We ran SevenNet-l3i5 (machine-learned potential) on Ti₂TaRh₃ in #123 and found that its enthalpy of formation is -0.66 eV atom⁻¹. When Mg₂ZrLi in #123 is calculated with GGA-PBEsol, the mass density is 2.924 g cm⁻³, the average nearest-neighbour interatomic distance is 3.045 Å, the cell length a is 3.077 Å, the unit-cell parameter c is 8.804 Å and the average Li-site bond length (12 nearest neighbors) is 3.049 Å. We ran MACE-MPA-0 (machine-learned potential) on Y2InSc3O6 in C2/m and found that its highest Gamma-point phonon wavenumber of the calculated cell is 546.3 cm^-1 and its mixing energy relative to YScO₂ and InScO₂ in the R3̄m structure is -2.512 meV atom⁻¹. We ran HSE on rock salt MgTe (+1.5% biaxial (001) strain at constant perpendicular cell length) and found that its computed electronic band gap is 0.93 eV. In experiments on unstrained MgTe (zincblende, F-43m), the band gap is 3.4 eV (direct, low temperature). When Pb₆SiO₈ in #216 is calculated with optB86b-vdW+U, the mean atomic volume is 19.8 Å³ per atom. When CdInPS in R3m is calculated with GGA-PBEsol, the enthalpy of formation is -0.40 eV atom⁻¹. When BaSrSe2O6 in R-3 is calculated with r²SCAN, the cell length a is 5.862 Å, the unit-cell parameter c is 18.12 Å, the mass density is 4.424 g cm⁻³ and the average nearest-neighbour interatomic distance is 1.895 Å. When Cs₂Li₄Br₅Cl in #121 (pressure: 1.5 GPa) is calculated with GGA-PBEsol, the mean atomic volume is 26.3 Å³ per atom. When YAuZnAl₂ in #107 is calculated with r²SCAN (remark: without LO-TO splitting), the ω_max(Γ) is 305 cm^-1. When Li₂BaSrSb₂ in #164 is calculated with r²SCAN, the effective mass of electrons is 0.40 mₑ. We ran GGA-PBEsol on Ag₂NaLiZn₂Se₄ in #21 and found that its mean atomic volume is 28.8 Å³ per atom. We ran HSE on Au₆LiAg in #65 and found that its mean atomic volume is 17.1 Å³ per atom. We ran PET-OMAD-S (machine-learned potential) on K₂Tl₂SeS₃ in #42 and found that its mean atomic volume is 26.3 Å³ per atom. We ran evGW0@r²SCAN on K₂MgZrS₄ in #10 and found that its computed electronic band gap is 2.96 eV. We ran PET-OMat-S (machine-learned potential) on WFe₂Ni in #123 (pressure: 7.5 GPa) and found that its minimum optical phonon frequency ω_min at the Γ point (imaginary modes negative) is 158.3 cm^-1. We ran r²SCAN on RuRh in Pmma and found that its mean atomic volume is 13.6 Å³ per atom. When Ca₆InGaO₂ in #225 (pressure: 4 GPa) is calculated with r²SCAN, the mean atomic volume is 21.0 Å³ per atom. When PdAuAgIn in #131 is calculated with r²SCAN, the mean atomic volume is 17.4 Å³ per atom. When ZrAuGa in #216 is calculated with DFT-LDA, the computed min. direct gap is 0.626 eV. When Ta₄Mo₃ in #191 is calculated with PET-OMat-S (machine-learned potential), the enthalpy of formation is -0.02 eV atom⁻¹. When Sr2AlAsO6 in Fm-3m is calculated with r²SCAN, the ε(0) is 17.1. When CaPdAs2O6 in R3 is calculated with r²SCAN, the mean atomic volume is 15.3 Å³ per atom. We ran r²SCAN on Sr₂Mg₂SiGe in #99 (-1.5% [110] uniaxial strain) and found that its computed electronic band gap is 0.00 eV. We ran GGA-PBEsol on RbBaSb in #216 (remark: without LO-TO splitting) and found that its ω_max(Γ) is 97 cm^-1. When BaLa₂Zn₂ in #65 is calculated with r²SCAN, the N(E) within ~0.2 eV of E_F is 1.357 states/eV per atom. When Ti₄GaC₂S in #187 is calculated with MACE-MPA-0 (machine-learned potential), the minimum optical phonon frequency ω_min at the Γ point (imaginary modes negative) is 101.7 cm^-1. When CaCdSn₃O₈ in #8 is calculated with GGA-PBEsol, the θ_D^el is 367.8 K. We ran HSE on NiInGe in #216 (remark: doubtful: it includes the strain energy of another functional's geometry) and found that its enthalpy of formation is -0.16 eV atom⁻¹. We ran r²SCAN on Sc₄Se₃STe₂ in #5 and found that its cell length a is 6.619 Å, its lattice constant b is 12.65 Å, its unit-cell parameter c is 6.619 Å, its mass density is 4.400 g cm⁻³, its average nearest-neighbour interatomic distance is 2.678 Å and its conventional-cell β is 106.5 degrees. When WTi₅ in #155 is calculated with HSE, the computed electronic band gap is 0.00 eV. We ran PBEsol+SOC on Ba2GdTaO6 in Fm-3m (on the lattice of Ba2ScTaO6) and found that its maximum local spin moment is 6.693 μB and its magnitude of the largest atomic orbital magnetic moment is 0.014 μB. When CaPbMo₂O₈ in #82 is calculated with r²SCAN, the mean atomic volume is 14.0 Å³ per atom.